RPBE run on silicon dangling bond back-bonded to three silicon atoms near the interface of HfO2 with Si(001), 0.7 Å into the Si from interface 2, the lower (001) face of Si against HfO2, total charge 0, reaction: Si• + H2S → Si-SH + H (remark: one path at one site in one model; a route with other bond changes is lower; the released atom ends up bonded, not free; not checked against measurements) finished: energy of the transition state with respect to the neutral dangling bond plus free H2S = 1.36 eV